First-principles data

[PBEsol] TlRbLi2Se2 [#99] (remark: doubtful): directionally averaged hole effective mass (harmonic mean) = 0.566 m_0